First-principles data

Q: What does r2SCAN+D3(BJ) give for Se$_{2}$Cl (C2/m, no. 12)?
A: The lattice parameter a is 12.58 angstrom, the unit-cell parameter b is 3.569 angstrom and the length of lattice vector c is 7.604 angstrom.

Task: estimate the r2SCAN meta-GGA result for a C-for-Si substitution in pentatitanium trisilicide (P6$_{3}$/mcm, no. 193) (8.33% C doping).
Answer: lattice parameter a 7.384 angstrom, length of lattice vector c 5.089 angstrom, average distance from the dopant site to its 11 nearest neighbors 2.637 angstrom and per-atom volume change ΔV/V$_{0}$ -2.258 %

Task: estimate the DFT (PBEsol) result for a Ti-for-Sc substitution in Sc$_{2}$Pt$_{9}$Ni (P4/mmm, no. 123) (substitution level 1/4).
Answer: lattice parameter a 3.902 angstrom, length of lattice vector c 11.71 angstrom, average distance from the dopant site to its 12 nearest neighbors 2.752 angstrom and per-atom volume change ΔV/V$_{0}$ -0.746 %

Q: What does r2SCAN meta-GGA give for SnGe$_{4}$Si (P3m1, no. 156)?
A: The lattice parameter a is 4.095 angstrom and the length of lattice vector c is 10.02 angstrom.

Task: estimate the r2SCAN meta-GGA result for Ra$_{2}$CuInO$_{4}$ (P4/mmm, no. 123).
Answer: lattice parameter a 4.239 angstrom and length of lattice vector c 8.189 angstrom

Q: What does r2SCAN meta-GGA give for CrGaAl$_{2}$ (I4/mmm, no. 139)?
A: The lattice parameter a is 3.793 angstrom and the length of lattice vector c is 8.143 angstrom.

Q: What does HSE06 hybrid DFT give for a Cl-for-F substitution (3-fold site) in Rb$_{3}$LuF$_{6}$ (C2/m, no. 12) (substitution level 1/18)?
A: The lattice parameter a is 11.61 angstrom, the unit-cell parameter b is 6.620 angstrom, the length of lattice vector c is 6.741 angstrom, the mean separation between the doped site and its nearest neighbour (NN) is 2.664 angstrom and the per-atom volume change ΔV/V$_{0}$ is 3.514 %.

Q: What does r2SCAN meta-GGA give for In$_{3}$AlAsSb$_{3}$ (Pmm2, no. 25)?
A: The lattice parameter a is 4.466 angstrom, the unit-cell parameter b is 9.000 angstrom and the length of lattice vector c is 6.317 angstrom.